Calculated properties

polar orthorhombic HfO2 (space group 29) with cation-site Be at 3.12% and compensating O vacancies on 1.56% of the O sublattice, (111)-oriented film at 0% epitaxial strain, biaxial, one Hf31BeO63 special quasirandom structure, uniform switching in which polar layers become spacers and vice versa; r2SCAN+rVV10 (remark: this method missed its lab check; another path to the same state is lower; real films switch at far lower fields); intrinsic coercive field from the path's steepest slope (forward) 16.7 MV/cm; intrinsic coercive field from the path's steepest slope (backward) 16.5 MV/cm
zinc-blende SiGe, Zn_{Si}, an ordered alloy, charge 0, spin 1, about C3v symmetry, nucleus: Si with 4 Ge at 2.39 to 2.41 Å, 4.68 Å from the atom with the most spin, mean of 3 alike; DD-PBE0 on HSE06 geometries (remark: probably depends on the cell's size; the isotropic part lacks core polarization); isotropic ²⁹Si hyperfine coupling a -1.11 MHz; axial ²⁹Si hyperfine coupling b (A∥ = a + 2b) -1.04 MHz
clean Si(111)-(2×2) adatom–rest-atom surface, N atom (bonded to 2 C and Si, and to Si of the surface) of intact adsorbed SiMe3(NMe2), adsorption density 0.65 nm⁻²; r2SCAN on r2SCAN+rVV10 geometries (remark: the real surface's full reconstruction is left out); Bader charge of N (ground state) -1.61 e; Bader charge of N (with the core hole, counting its charge) -1.39 e; adsorbate's gain of Bader electrons with the core hole (which overstates the charge transfer) 0.20
amorphous oxide with a metal composition of In:Ga:Zn = 3:1:1, In atom (neighbours O at 2.09, 2.26, 2.27, 2.29, 2.31 and 2.34 Å; nearest metal Ga at 3.08 Å; 3.84 Å from the defect) at an O vacancy (charge +2; the missing O was bonded to 2 In and 1 Ga; nearest metals Ga at 1.8 Å, In at 2.0 Å, In at 2.5 Å, In at 3.4 Å and Zn at 3.5 Å); HSE06 on r2SCAN geometries (remark: such values missed their lab check, which had only other elements; a learned potential made the glass; includes a lasting rearrangement of the glass; the sign means little, as η is near 1); quadrupole coupling C_Q of ¹¹⁵In 178 MHz; field-gradient asymmetry η 0.89
O diffusion along the coincidence interface of Mo(110) with N-terminated wurtzite AlN(000-1), matched at 6:5 surface cells, rotated by 19.5°, AlN strained by 1.4% and -0.6%; PBEsol (remark: the same calculation in r2SCAN missed its lab check; an idealized interface); segregation energy from its most stable site in bulk Mo (negative if bound) -2.29 eV
amorphous GeS2, reaction S-S + HBr → S-Br + H-S of one molecule with one S-S bond, at one 2.05 Å bond picked for a low transition state, with the attacked S bonded to 1 S and 1 Ge, and the leaving S to 1 S and 1 Ge at an angle of 101° to the bond; transition-state theory on r2SCAN+rVV10 (remark: not checked against measurements; a learned potential made the glass; other bonds change too; the highest of 2 saddles; no tunnelling or back reaction); log10 of the prefactor in s⁻¹ (including the zero-point term, 25 °C) 13.2; log10 of the rate constant in s⁻¹ (once the molecule is beside the bond, 400 °C) 5.2; log10 of the rate per bond in s⁻¹ (in equilibrium with the gas at 1 bar, 400 °C) 1.4; log10 of the prefactor in s⁻¹ (including the zero-point term, 400 °C) 13.1; log10 of the rate constant in s⁻¹ (once the molecule is beside the bond, 900 °C) 8.5; log10 of the rate per bond in s⁻¹ (in equilibrium with the gas at 1 bar, 900 °C) 3.5
amorphous oxide with a metal composition of In:Ga:Zn = 2:3:1, O atom (bonded to 1 In, 1 Ga and 2 Zn; 2.81 Å from the defect) at interstitial H (charge -1; as a hydroxyl; nearest metals Ga at 2.3 Å, In at 2.7 Å, In at 2.8 Å, In at 3.1 Å and Ga at 3.2 Å); r²SCAN (remark: not checked against measurements; a learned potential made the glass; it may ionize in a larger cell; metals trap two of the electrons, and in HSE06 such forms are almost never as stable as charge +1; without the cell's charged background, about 0.2 eV higher per unit of positive charge; with the core hole its sign may differ); initial-state O 1s binding-energy shift (relative to its element's mean in the defect-free film) 0.56 eV; initial-state O 1s binding-energy shift (relative to the same atom without the defect) -0.06 eV
reconstructed bare m-HfO2 (001), with O swapped for 2 Cl at 5.7 nm⁻², recoil ejection of HfCl4 from the surface, 6.713 eV outward normal kick, whole HfCl4 moiety with shared ligands, anchored by 2 Hf-O and 3 Cl-Hf bonds, Hf 2.26 Å below the highest atom, 1.06 nm² cell, 0 K, 1 trajectory; r2SCAN molecular dynamics (remark: may be off, as the trajectory didn't conserve energy well); magnetic moment within the HfCl4's atomic spheres (at 29.04 fs) 0.00 μB; magnetic moment within the HfCl4's atomic spheres (at 62.04 fs) 0.00 μB; magnetic moment within the HfCl4's atomic spheres (at 110.04 fs) 0.00 μB; magnetic moment within the HfCl4's atomic spheres (at 188.04 fs) 0.00 μB; magnetic moment within the HfCl4's atomic spheres (at 566.03 fs) 0.00 μB; magnetic moment within the HfCl4's atomic spheres (at 707.02 fs) 0.00 μB